Calculated properties

With transition-state theory with Eckart tunneling on ωB97M-V//ωB97X-D3(BJ), we obtain for the protonolysis reaction WO₂(CH₃O)Cl(g) + CH₃OH(g) → WO₂(CH₃O)₂(g) + HCl(g) (remark: this method missed its lab check on rates) a log₁₀ of the second-order rate constant (cm³ molecule⁻¹ s⁻¹) in the infinite-pressure limit at 100 °C of -17.9, a log₁₀ of the second-order rate constant (cm³ molecule⁻¹ s⁻¹) in the infinite-pressure limit at 200 °C of -17.3, a log₁₀ of the second-order rate constant (cm³ molecule⁻¹ s⁻¹) in the infinite-pressure limit at 300 °C of -16.8 and a log₁₀ of the second-order rate constant (cm³ molecule⁻¹ s⁻¹) in the infinite-pressure limit at 400 °C of -16.5. With PBE0-D3(BJ)/SMD//B3LYP-D4, we obtain for the aqueous cleavage of the Si-Ge bond of SiH-Ge at a corner of a ten-atom cage cut from silicon and capped with H, as on a (111) face, with Si elsewhere (a cluster model of SiGe) by HF (3 additional explicit water molecules, 1 M etchant, associative mechanism) (remark: this method missed its lab check; the change with temperature is unreliable; rough, as its top isn't a saddle; ωB97M-V's barriers for Ge and SiGe are far above those from measured etch rates) a base-10 logarithm of the per-bond Eyring rate in s⁻¹ at 80 °C and an etchant concentration of 1 mol L⁻¹ of -6.3. Calculations on an isolated slab with 6 metal-atom layers built from bulk P42/nmc Hf₀.₅Zr₀.₅O₂ in the (001) orientation (uncapped, strained +1.5% along both in-plane axes, Hf and Zr each occupying every other cation plane, face indexed on a 3.6 × 3.6 × 5.2 Å lattice) with r2SCAN+rVV10 (remark: not checked against measurements; it may have no barrier to the lower form; only metastable; the k-mesh can miss a band edge) yield an IP (average of both sides) of 7.50 eV, a mean electron affinity of the two faces of 3.21 eV and a computed energy gap (counting any surface states) of 4.29 eV. With ωB97X-D3(BJ), we obtain for gaseous Ir(cyclo[CH2CH2CHCHCH2CHCHCH])Cp an electric dipole moment of 1.19 D. With DFT-HSE06, we obtain for the N–Zn complex (N_O–Zn_In) in c-diindium trioxide (charge +1, spin 1/2, on the In site with 6 O at a mean 2.19 Å, about C1 symmetry, nucleus: Zn with 5 O at 2.02 to 2.15 Å, part of the defect, 2.34 Å from the atom with the most spin) a ⁶⁷Zn quadrupolar coupling constant C_Q of 24.1 MHz, an asymmetry parameter of the electric-field-gradient (EFG) tensor of 0.55, a Voronoi atomic spin population ρ of 0.012 electrons, a s-orbital spin population in the atom's PAW sphere of -0.006 electrons, a PAW-sphere p spin population of the atom of -0.005 electrons and a d-projected spin magnetization within the atom's PAW sphere of 0.018 electrons. With HSE06-D3//r2SCAN+rVV10, we obtain for hexafluoroacetylacetone (enol) adsorbed on hydroxylated β-Ga2O3(010), with 5.8 terminal OH and 5.8 bridging OH per nm² (non-dissociative adsorption, θ = 0.73 nm⁻²) (remark: not checked against measurements) an E_ads (negative for stable adsorption) of -0.99 eV. With r2SCAN+rVV10, we obtain for the reaction OH(surface) + HCl(g) → Cl(surface) + H2O(g) on structurally rearranged OH-functionalized amorphous Al₂O₃ surface following OH-to-Cl ligand exchange at 3.6 nm⁻² (simulation cell with a 1.11 nm² cross-section parallel to the surface) (remark: not checked against measurements; a rebuilt layer, which a real surface needn't reach; one patch of a glass that a learned potential made) an integral reaction energy at this coverage, averaged from zero coverage of -0.14 eV and a mean reaction energy between 1.8 nm⁻² and this coverage of -0.06 eV. With DD-RSH-CAM, we obtain for vanadium (V, which isn't a vacancy) on Ge's site in alpha-quartz GeO2 (P3121) a V–O nearest-neighbour bond length for charge +1 of 1.66 angstrom, a displacement of V from the lattice site in charge state +1 of 0.01 angstrom, a V–O nearest-neighbour bond length for charge 0 of 1.75 angstrom, a displacement of V from the lattice site in charge state 0 of 0.02 angstrom, a V–O nearest-neighbour bond length for charge -1 of 1.86 angstrom and a displacement of V from the lattice site in charge state -1 of 0.07 angstrom. With HSE06 on r2SCAN geometries, we obtain for a Zn atom (with a share of the trapped electrons; neighbours O at 1.96, 1.99 and 2.08 Å; nearest metal In at 2.82 Å; 4.08 Å from the defect) at interstitial H (charge -1; as a hydroxyl; nearest metals Zn at 2.5 Å, In at 2.5 Å, Zn at 2.5 Å, In at 2.9 Å and Zn at 3.1 Å) in amorphous ternary oxide containing indium and zinc in a mole ratio of 2 to 1 (remark: such values missed their lab check; a learned potential made the glass; it may ionize in a larger cell; metals trap two of the electrons, and in HSE06 such forms are almost never as stable as charge +1) a ⁶⁷Zn C_Q of -20.8 MHz and an EFG tensor asymmetry of 0.32. With r2SCAN molecular dynamics, we obtain for the recoil ejection of Zn from the surface of reconstructed amorphous InGaZnO₄ with OH, then OH replaced by Br at 3.4 per nm² (kick along the outward normal to Zn, 3 Zn-O and 1 Zn-Br bonds to the surface, 1.80 Å below the highest atom, 1.16 nm² cell at 0 K) (remark: not checked against measurements; it probably has to squeeze past another atom; a learned potential made the glass; from the kinematics of one elastic head-on hit from behind, so not a sputtering threshold) a lowest helium ion kinetic energy that can impart the threshold recoil of 59.7 eV, a lowest neon ion kinetic energy that can impart the threshold recoil of 18.0 eV, a lowest argon ion kinetic energy that can impart the threshold recoil of 13.8 eV, a lowest krypton ion kinetic energy that can impart the threshold recoil of 13.2 eV, a lowest xenon ion kinetic energy that can impart the threshold recoil of 14.6 eV and a lowest primary electron energy able to impart the threshold recoil of 299 keV. With HSE06 ΔSCF on r2SCAN+rVV10 geometries, we obtain for a C atom (in CH3; bonded to 3 H, and to Si of the surface; one of 2 alike) of reacted AlMe2(OiPr) (split into Al (on N), 2 × CH3 (on Si) and C3H7O (on Si)) on bare (0001) face of beta-Si₃N₄ (adsorption density 0.67 nm⁻²) (remark: not checked against measurements; the surface is metastable, as it has a lower form; other products may be lower) a C 1s CLS (reference: C bonded to 3 H and Al in AlMe2(OiPr) gas) of -0.11 eV. Calculations on Mg on B's site next to a vacancy of N in h-BN (P63/mmc) (at the measured lattice, charge -1, spin 1/2, about Cs symmetry, nucleus: N with 3 B at 1.46 to 1.55 Å, 1.55 Å from the atom with the most spin, mean of 2 alike) with r2SCAN on HSE06 geometries (remark: in a test radical the isotropic part was over 25% off the all-electron value) yield a ¹⁴N Fermi contact hyperfine constant of -0.02 MHz and a dipolar hyperfine coupling T of ¹⁴N (A∥ = A_iso + 2T) of 1.11 MHz. With RPBE//rev-vdW-DF2, we obtain for CH₃OH* → CH₃* + OH* on Mo(110) precovered with 8.9 Cl atoms/nm² (1.12 nm² of surface per periodic cell) (remark: the layer rearranges into a higher form than its reference, and a lower one may exist; the reactant is unbound in this method, so this means little) an activation energy from the adsorbed reactant of 2.30 eV. Calculations on the reaction Sc(Me-amd)Cp2(g) + 4 SiH2I2(g) → ScSi(s) + 3 SiI2(g) + 6 C2H2(g) + 2 HCN(g) + 13/2 H2(g) + 2 I(g) (Me-amd: N,N'-dimethylacetamidinate) with RPBE//rev-vdW-DF2 (remark: this method missed its lab check, putting depositions too far uphill) yield a reaction energy without zero-point or thermal corrections of 23.81 eV, a ΔG_rxn (200 °C, each gas at 1 bar) of 12.52 eV, a ΔG_rxn (300 °C, each gas at 1 bar) of 10.47 eV and a ΔG_rxn (400 °C, each gas at 1 bar) of 8.41 eV. With binary-encounter-Bethe (BEB) theory on G0W0 levels//ωB97X-D3(BJ), we obtain for gaseous RhCl(NH2) (name: amidochlororhodium) (remark: not checked against measurements; a ground state's spin is unsure) a total electron ionization cross section at 10 eV of 0.219 Å², a total electron ionization cross section at 12 eV of 1.08 Å², a total electron ionization cross section at 15 eV of 2.99 Å², a total electron ionization cross section at 20 eV of 5.87 Å², a total electron ionization cross section at 30 eV of 9.57 Å² and a total electron ionization cross section at 50 eV of 12.5 Å². With DFT-PBEsol, we obtain for the band of the bend of BH bonded to B and Si (the higher in wavenumber of 2 such; one mode per cell) at the reacting site after the step Si-H* + B2H6 → Si-B2H5* + H2 on (2×1)-reconstructed Si(100) surface with each dimer atom capped by a single H (cell covering 1.2 square nanometres) (remark: the product may have lower forms) a harmonic vibrational frequency of 965 cm^-1. With PBEsol on HSE06 geometries, we obtain for Mg on Hf's site next to interstitial Cu in monoclinic HfO2 (P21/c) (charge +2, spin 1/2, about C1 symmetry, nucleus: O with 3 Hf at 2.03 to 2.19 Å, 2.72 Å from the atom with the most spin) a ¹⁷O hyperfine coupling (A_xx + A_yy + A_zz)/3 of -5.70 MHz, a ¹⁷O dipolar hyperfine coupling T (A∥ = a_iso + 2T) of -11.4 MHz, a ¹⁷O quadrupolar coupling constant C_Q of -0.77 MHz and a Voronoi atomic spin population ρ of 0.072 electrons. Calculations on an O atom (bonded to 2 Ga at 1.82 Å and 1 Zn at 1.92 Å; 3.0 Å from the defect's centre; 2.5 Å into the amorphous InGaZnO4 from the interface) at an O vacancy with added S (charge 0; 2.6 Å into the amorphous InGaZnO4 from the interface) in a stack of Al₂O₃ on InGaZnO₄ (both amorphous) with PBEsol ΔSCF on HSE06 geometries (remark: atoms' shifts narrowly missed their lab check; one small model of the interface) yield an O 1s binding energy shift relative to the average inside the defect-free amorphous InGaZnO₄ of 0.37 eV, an initial-state component of the O 1s binding-energy shift, referenced to the average peak position inside the pristine a-InGaZnO₄ of -0.13 eV and a core-hole relaxation contribution to the O 1s chemical shift vs. the defect-free a-InGaZnO₄ interior average of 0.50 eV. Calculations on the reaction O-GaEt2* + O3 → O-GaEt(OOOEt)* (oxidant's insertion; following O-H* + GaEt3 → O-GaEt2* + C2H6; the grafted Ga is bonded to one O and one OH of the surface) on OH-terminated α-cristobalite SiO₂(101), 4.9 single SiOH/nm² (cell cross-section 1.63 nm² parallel to the surface) with r2SCAN+rVV10 (remark: not checked against measurements; a barrierless path may exist; a higher saddle may lie on the way; one determinant describes ozone poorly; the saddle covers only a later part of the step) yield an activation energy from the start of the reaction path of 0.03 eV and a transition-state energy relative to the separated reactants of -1.15 eV. With r2SCAN+rVV10, we obtain for a supported Fe_3 cluster on bare TiC(100) (lowest-energy flat-lying configuration) a smallest Fe-Fe separation within the cluster of 2.25 angstrom, a shortest distance to a surface C atom of 1.86 angstrom, a sum of the Bader charges of the cluster atoms of 0.72 e, a net spin magnetization of the cluster by Hirshfeld partitioning of 9.2 μ_B and an E_adh (vs. isolated cluster at its as-adsorbed geometry, positive if bound) of 6.71 eV. Calculations on the reaction W-O + HCl → W-Cl + H-O of one molecule with one W-O bond in WO₃ with an amorphous structure (one representative site, d(W–O) = 1.81 Å, ∠W–O–W = 124°, attacked W bound to 4 O, leaving O to 2 W) with r2SCAN on r2SCAN+rVV10 geometries (remark: barely checked against measurements; a learned potential made the glass; its cells are open ones, with large voids; probably about 0.2 eV too low, to judge by coupled cluster on molecules; the search is unsure in glasses with a metal; the attacked bond doesn't fully break) yield a saddle-point energy (isolated molecule + pristine glass taken as zero) of 0.73 eV and an activation barrier ΔE‡ referenced to the molecule's most stable precursor state at the bond of 1.04 eV. With PBE0-D3(BJ)//ωB97X-D3(BJ), we obtain for the gas-phase dissociation Ti(SiMe3)(OMe)3 → Ti(SiMe3)(OMe)2 + OCH3 (remark: not checked against measurements) a dissociation energy at 0 K of 4.32 eV. With ωB97X-D3(BJ), we obtain for gaseous WCl5(NEt2)⁻ (doublet, anion of: pentachloro(diethylamido)tungsten) a max. Hirshfeld spin on any one Cl atom of 0.06 and a Hirshfeld ρ_spin(NEt2) of -0.01. With DFT-HSE06, we obtain for Hf on Si's site near the interface of Hf0.5Zr0.5O2/SiO2 on Si(001) (2.5 Å into the amorphous SiO2 from interface 2, the first interface of SiO2 with Hf0.5Zr0.5O2, at a site bonded to 4 O) (remark: one site in one model) a net spin polarization N↑ − N↓ in charge state 0 of 0.00 μ_B, a shortest bond distance from the Hf atom, to a neighbouring O, charge state 0 of 1.900 angstrom and an IAO atomic charge of Hf for the defect in charge state 0 of 1.65 e.